Computed values

formula, space group, method, result
CuMnP, "Pnma, no. 62", r²SCAN, C44 36.2 GPa; C55 58.8 GPa; C66 29.8 GPa
ScPSe3S, "P-1, no. 2", r²SCAN+rVV10, C24 -3.1 GPa; C25 0.6 GPa; C26 0.0 GPa; C34 2.1 GPa; C35 1.3 GPa; C36 2.2 GPa
Ag2Cs4SbP, "Amm2, no. 38", r²SCAN+rVV10, C11 26.5 GPa; C12 6.9 GPa; C13 18.7 GPa; C22 41.7 GPa; C23 11.3 GPa; C33 31.3 GPa
B1 YSb, -, r²SCAN+rVV10, C11 160 GPa; C12 18.7 GPa; C44 28.3 GPa